First-principles data

* calcium silver tin sulfide (CaAg2SnS4) (space group I-42m): r2SCAN+rVV10 formation energy from the elements -0.79 eV per atom
* ordered Ga0.25Al0.75N (space group Pm): r2SCAN meta-GGA formation energy from the elements -1.39 eV per atom
* defect chalcopyrite HgIn2Te4: r2SCAN meta-GGA formation energy from the elements -0.41 eV per atom
* Ba3Nb2S7 (space group I4/mmm): r2SCAN meta-GGA formation energy from the elements -1.84 eV per atom